Computed values

| Crystal | Space group | System | Theory | Remark | Result | experiment |
|---|---|---|---|---|---|---|
| orthorhombic O8 Ti2 V1 Zr1 | C222 | - | GGA-PBE | - | magnetic moment 0.08 Bohr magnetons per atom | - |
| tetragonal Co8 Nb3 Ti1 | P-4m2 | V_{Co}^0 defect (site 1 of 2), 24-atom cell, μi = μi(pure element) | PET-OMat-S (machine-learned potential) | - | energy of formation 1.76 eV | - |
| lithium fluoride | - | (0 0 1) slab, 4.0 Å thick film | PBE+D3(BJ) | - | valence band maximum below the vacuum level 7.65 eV | LiF (Fm-3m): ionisation energy 12.3 eV (approximate; called work function, vacuum level to valence band top) |
| magnesium oxide | - | (1 1 0) slab, 11.9 Å thick film | GGA-PBE | doubtful: it includes the strain energy of another functional's geometry | surface energy γ 2.33 J m⁻² | MgO (Fm-3m): mean surface energy 1.2 J/m² (298 K) |
| orthorhombic Al1 Cl2 Cr1 O2 | Pmm2 | two-dimensional crystal, 2 layers thick | rev-vdW-DF2 | doubtful | valence band maximum below the vacuum level 5.95 eV | - |
| rhombohedral Sc2 Se1 Te2 | R3m | two-dimensional crystal, thickness 1 layer | PBE+D3(BJ) | - | cleavage energy Ecl 0.41 J m⁻² | - |
| Sn3SiC4 | P-43m | - | r²SCAN | - | atomic volume 14.4 Å3/atom | - |
| tetragonal Ag1 Cl3 Cu2 | I-4m2 | (1 0 0) slab, 7.5 Å thick film | GGA-PBEsol | - | surface energy γ 0.03 J m⁻² | - |
| orthorhombic O4 Ta1 W1 | Cmmm | - | PET-MAD-S 1.6 (machine-learned potential) | - | Hill shear modulus 121.8 GPa; Young's modulus E in the Hill approximation 318.6 GPa; Poisson's ratio (Voigt–Reuss–Hill average) 0.308 | - |
| hexagonal Al3 Si1 | P63/mmc | - | MACE-MPA-0 (machine-learned potential) | - | formation energy per atom 0.11 eV atom⁻¹ | - |
| Hg4TeSe3 | P-43m | - | PBE+D4 | - | atomic volume 31.2 Å3/atom | - |
| trigonal ordered W0.5Mo0.5Se0.5Te1.5 | P3m1 | Bi_{Te} defect (site 3 of 3), substitution level 1/12 | GGA-PBE | doubtful: the moment doesn't fit the electron count, so bands are partly filled on this k-mesh | cell spin magnetic moment 0.722 μ_B; largest atomic spin magnetic moment 0.120 μ_B | - |